CCSD(T)//PBE0-D3(BJ) gives the gas-phase reaction Si(OMe)3(hfac) → Si(OMe)3 + hfac (hfac: hexafluoroacetylacetonato) (remark: not checked against measurements) a ΔH$_{diss}$(298 K) of the bond of 470.6 kJ/mol.
r²SCAN-D4//PBE0-D3(BJ) predicts that the gas-phase reaction HfBr(NMe2)3 → HfBr(NMe2)2 + NMe2 (remark: not checked against measurements) has a ΔH$_{diss}$(298 K) of the bond of 378.7 kJ/mol.